Calculated properties

formula & symmetry & functional & electron occupation of the 5p subshell per barium atom & barycentre of the filled part of the Ba 5p band referenced to the valence band edge E$_v$ [eV] & electron occupation of the 4s subshell per arsenic atom & barycentre of the filled part of the As 4s band referenced to the valence band edge E$_v$ [eV] & electron occupation of the 4p subshell per arsenic atom & barycentre of the filled part of the As 4p band referenced to the valence band edge E$_v$ [eV] \\
\hline
AsBaN & P$\bar{6}$m2 & r2SCAN+rVV10 & 6.0 & -13.72 & 1.8 & -10.00 & 4.1 & -1.95 \\